Mg3 O7 Zn4 [Cm, no. 8], Cm atomic arrangement with 43% mixed pairs; MACE-MPA-0 (machine-learned potential); energy relative to the Cm order with 48% unlike pairs: 1.115 meV/atom